First-principles data

* orthorhombic Co4 Ni1 Rh2 in Imm2, no. 44, -2.4% biaxial strain in (100), no Poisson relaxation: GGA-PBE average distance from each atom to its closest neighbor 2.408 angstrom, shortest Ni nearest-neighbour distance 2.385 angstrom, maximum first-shell Ni–neighbour separation r_max 2.713 angstrom
* monoclinic B2 Co1 Fe1 in P2₁/m, no. 11, +2.4% [100]/[010] shear strain: GGA-PBEsol average distance from each atom to its closest neighbor 1.940 angstrom, shortest Co nearest-neighbour distance 2.079 angstrom, maximum first-shell Co–neighbour separation r_max 2.111 angstrom
* S2 Se2 Sn1 Ti1, two-dimensional structure, strained +3% along both in-plane axes: GGA-PBE average distance from each atom to its closest neighbor 2.574 angstrom, vertical distance between the top and bottom atoms 3.144 angstrom, shortest Ti nearest-neighbour distance 2.476 angstrom, maximum first-shell Ti–neighbour separation r_max 2.663 angstrom
* monoclinic Al1 B4 Ga1 N6 in Pm, no. 6, -3% biaxial strain in (001), no Poisson relaxation: r²SCAN average distance from each atom to its closest neighbor 1.577 angstrom, shortest N nearest-neighbour distance 1.494 angstrom, maximum first-shell N–neighbour separation r_max 1.639 angstrom
* Se2 Te2 V1 W1, two-dimensional structure, +6% uniaxial strain along the shortest lattice vector, other dimensions fixed: GGA-PBEsol average distance from each atom to its closest neighbor 2.571 angstrom, vertical distance between the top and bottom atoms 3.807 angstrom, shortest W nearest-neighbour distance 2.502 angstrom
* tetragonal Ge1 O8 Ta3 in I4̄2m, no. 121, in the unit cell of Zr₃GeO₈: GGA-PBE average distance from each atom to its closest neighbor 1.982 angstrom, mean first-shell distance at the Ta site 2.123 angstrom
* hexagonal Cd1 S1 in P6₃mc, no. 186, in the unit cell of CdSe: GGA-PBE average distance from each atom to its closest neighbor 2.683 angstrom, average S-site bond length (4 nearest neighbors) 2.686 angstrom
* HfSnO4 in C2/m, on the lattice of HfTiO4: GGA-PBE average distance from each atom to its closest neighbor 2.003 angstrom, average Sn-site bond length (6 nearest neighbors) 2.040 angstrom
* SnS2, sheet: DFT-LDA average distance from each atom to its closest neighbor 2.592 angstrom, vertical distance between the top and bottom atoms 3.194 angstrom, unit cell dimension a 3.537 angstrom, average Sn-site bond length (6 nearest neighbors) 2.592 angstrom
* NaRuO2 in R-3m, -4.5% uniaxial strain along [0001], other dimensions held: GGA-PBE average distance from each atom to its closest neighbor 2.144 angstrom, shortest O nearest-neighbour distance 2.084 angstrom, maximum first-shell O–neighbour separation r_max 2.084 angstrom
* In2GaAl2P5 in R3m, +1% biaxial strain in the (10-10) plane, other dimensions held: GGA-PBEsol average distance from each atom to its closest neighbor 2.409 angstrom, shortest P nearest-neighbour distance 2.366 angstrom, maximum first-shell P–neighbour separation r_max 2.566 angstrom
* tetragonal Al1 Zn2 Zr1 in P4/mmm, no. 123, in the unit cell of ZrZn₂Ga: GGA-PBEsol average distance from each atom to its closest neighbor 2.802 angstrom, average Al-site bond length (12 nearest neighbors) 2.832 angstrom
* monoclinic ordered SrGa₁.₅Al₂.₅ in P2, no. 3, uniaxial strain ∥ [001]: -3.6%, transverse dimensions constant: GGA-PBEsol average distance from each atom to its closest neighbor 2.697 angstrom, shortest Ga nearest-neighbour distance 2.466 angstrom, maximum first-shell Ga–neighbour separation r_max 2.654 angstrom
* monoclinic Pd3 Pt1 Si4 in Pm, no. 6, in the unit cell of PtNi₃Si₄: GGA-PBE average distance from each atom to its closest neighbor 2.372 angstrom, average Pd-site bond length (10 nearest neighbors) 2.546 angstrom
* orthorhombic O6 Pb1 Sn1 Zr2 in Pmm2, no. 25, uniaxial strain ∥ [010]: +1.5%, transverse dimensions constant: GGA-PBE average distance from each atom to its closest neighbor 2.136 angstrom, shortest Zr nearest-neighbour distance 1.965 angstrom, maximum first-shell Zr–neighbour separation r_max 2.391 angstrom
* monoclinic Br3 Cl3 Cs2 Cu2 in Cm, no. 8, uniaxial strain ∥ [010]: +1.6%, transverse dimensions constant: GGA-PBEsol average distance from each atom to its closest neighbor 2.601 angstrom, shortest Cl nearest-neighbour distance 2.271 angstrom, maximum first-shell Cl–neighbour separation r_max 2.515 angstrom